Within PET-OMAD-S (machine-learned potential), CaInAs in P-62m (in the CaAgAs lattice) (remark: without LO-TO splitting) is found to have a highest zone-center phonon frequency of 232 cm⁻¹.

As measured, unstrained SiC (α, wurtzite, P63mc) has an electron mass of 0.6 m_e. Within GGA-PBEsol, 8H-SiC in P63mc (-3% uniaxial strain along [0001]) is found to have a mean electron effective mass of 0.38 electron masses.